Task: estimate the DD-RSH-CAM result for a Nb-for-Bi substitution in rhombohedral Bi2Te3.
Answer: nearest-neighbour Nb–Te distance, charge state +2 2.72 Å, Nb dopant offset from the lattice site at q = +2 0.12 Å, nearest-neighbour Nb–Te distance, charge state +1 2.81 Å, Nb dopant offset from the lattice site at q = +1 0.19 Å, nearest-neighbour Nb–Te distance, charge state 0 2.87 Å and Nb dopant offset from the lattice site at q = 0 0.24 Å